Within PBEsol+D3(BJ), a neutral O interstitial in rutile SnO2 (P42/mnm) (24-atom cell, O-rich) (remark: doubtful: it includes the strain energy of another functional's geometry) is found to have a defect formation energy of 1.86 eV. Within LDA, a neutral lattice vacancy (site 2 of 2) in Ag (C2/m) (27 atoms per supercell, pure elements as reference) (remark: doubtful: it includes the strain energy of another functional's geometry) is found to have a defect formation energy of 1.23 eV. Within PET-MAD-S 1.6 (machine-learned potential), neutral Pb on the Ti site in tetragonal perovskite PbTiO3 (30 atoms per supercell, pure elements as reference) is found to have a defect formation energy of 7.93 eV. Within MACE-MPA-0 (machine-learned potential), a neutral O interstitial in AlP (Imm2) (biaxially strained by -1% in the (110) plane, supercell of 32 atoms, aluminum-rich) is found to have a defect formation energy of -1.84 eV. A neutral H interstitial in cubic CdS (F-43m) (32-atom supercell, S-rich conditions) was studied in SevenNet-l3i5 (machine-learned potential), where its defect formation energy equals 0.73 eV. Neutral Si on the Ge site (site 1 of 4) in Ge2Si3 (R3m) (40-atom supercell, Ge-rich conditions) was studied in PBE, where its defect formation energy equals -0.12 eV. A neutral Ru-site vacancy in FeSi-type RuSi (32-atom supercell, Ru-rich conditions) was studied in LDA, where its defect formation energy equals 1.48 eV. A neutral Al vacancy (site 2 of 7) in Al13Os4 (P-1) (34-atom cell, Os-rich) was studied in r2SCAN, where its defect formation energy equals 0.59 eV. Neutral Ta on the Nb site in Li2TaNbO6 (R3) (40 atoms per supercell, pure elements as reference) was studied in SevenNet-0 (machine-learned potential), where its defect formation energy equals -1.19 eV. A neutral Se-on-Mo antisite in a sheet of MoSeTe (36-atom cell, from the pure elements) was studied in MACE-MPA-0 (machine-learned potential), where its defect formation energy equals 3.22 eV. Within MACE-MPA-0 (machine-learned potential), a neutral N-site vacancy in TiN (32-atom supercell, N-rich conditions) is found to have a defect formation energy of 2.52 eV. Within vdW-DF-cx, a neutral Hf-site vacancy in HfZrMo2Si2 (Pmc2_1) (24 atoms per supercell, pure elements as reference) (remark: doubtful: it includes the strain energy of another functional's geometry) is found to have a defect formation energy of 4.34 eV. A neutral O vacancy (next to 1 Ga and 3 In) in ScInGa2O6 (P3m1) (30-atom cell, from the pure elements) was studied in rSCAN (remark: doubtful: it includes the strain energy of another functional's geometry), where its defect formation energy equals 4.86 eV. Neutral Te on the Cd site in Cd4TeSe3 (P-43m) (32 atoms per supercell, pure elements as reference) was studied in vdW-DF2 (remark: doubtful: it includes the strain energy of another functional's geometry), where its defect formation energy equals 3.06 eV. Neutral W on the Mo site (site 1 of 2) in TaWMo2N4 (P2/m) (32 atoms per supercell, pure elements as reference) was studied in r2SCAN, where its defect formation energy equals 0.59 eV. Within revTPSS, a neutral B interstitial in FeAl6 (Cmcm) (28-atom supercell, Al-rich conditions) (remark: doubtful: it includes the strain energy of another functional's geometry) is found to have a defect formation energy of 1.40 eV. Within r2SCAN, a neutral Nb-site vacancy (5-fold site) in Nb3MoCN2 (I4mm) (35 atoms per supercell, pure elements as reference) is found to have a defect formation energy of 2.44 eV. Within MACE-MPA-0+D3(BJ) (machine-learned potential), neutral Zr on the Hf site in HfZr2S6 (P-3m1) (36 atoms per supercell, pure elements as reference) is found to have a defect formation energy of 0.20 eV. Within optB88-vdW, a neutral S vacancy (site 3 of 3) in W2S3Se (P-6m2) (36-atom cell, from the pure elements) (remark: doubtful: it includes the strain energy of another functional's geometry) is found to have a defect formation energy of 3.40 eV. Within SevenNet-0 (machine-learned potential), neutral Zr on the Ti site in ZrTi3N4 (Pm-3m) (32 atoms per supercell, pure elements as reference) is found to have a defect formation energy of 0.32 eV. Within r2SCAN, a neutral Hg-site vacancy (next to 4 Te) in Hg3STe2 (P3m1) (24 atoms per supercell, pure elements as reference) (remark: doubtful) is found to have a defect formation energy of 1.31 eV. Within revPBE, a neutral Se vacancy (next to 3 W) in WSnS2Se2 (P3m1) (24-atom cell, from the pure elements) (remark: doubtful: it includes the strain energy of another functional's geometry) is found to have a defect formation energy of 3.25 eV. Within PET-MAD-S 1.6 (machine-learned potential), a neutral S vacancy in SnS2 (I-42d) (30-atom cell, Sn-rich) (remark: doubtful: it relaxed to a cell whose proportions differ from the given one's by over 8%) is found to have a defect formation energy of 0.54 eV. Within PBEsol, a neutral Br interstitial in CsGeBr2I (Pm) (30 atoms per supercell, pure elements as reference) is found to have a defect formation energy of -0.29 eV. Within rSCAN, a neutral Li-site vacancy in Li2BaTa2O7 (I4/mmm) (24 atoms per supercell, pure elements as reference) (remark: doubtful: it includes the strain energy of another functional's geometry) is found to have a defect formation energy of 5.40 eV. Within r2SCAN, a neutral Se vacancy in wurtzite CdSe (P63mc) (36-atom cell, Cd-rich) is found to have a defect formation energy of 1.70 eV. Neutral Sb on the Bi site (next to 4 Se and 2 Te) in BiSbSeTe2 (P1) (30 atoms per supercell, pure elements as reference) was studied in SevenNet-l3i5+D3(BJ) (machine-learned potential), where its defect formation energy equals 0.34 eV. Within PBE+D3(BJ), a neutral In interstitial in In5P4Sb (Cm) (30-atom cell, from the pure elements) (remark: doubtful: it includes the strain energy of another functional's geometry) is found to have a defect formation energy of 2.07 eV. A neutral Pt-site vacancy in half-Heusler MnPtSb (24 atoms per supercell, pure elements as reference) was studied in optB88-vdW (remark: doubtful: it includes the strain energy of another functional's geometry), where its defect formation energy equals 1.76 eV. Within WC, neutral Se on the S site in GeSSe (C2) (36 atoms per supercell, pure elements as reference) (remark: doubtful: it includes the strain energy of another functional's geometry) is found to have a defect formation energy of 0.31 eV. Neutral Cr on the Mo site in CrMoN2 (Pmm2) (32 atoms per supercell, pure elements as reference) was studied in PBEsol, where its defect formation energy equals -0.41 eV. Within SevenNet-0 (machine-learned potential), a neutral O-site vacancy (site 3 of 3) in Ba2YTi3O8 (P4/mmm) (28 atoms per supercell, pure elements as reference) is found to have a defect formation energy of 5.32 eV.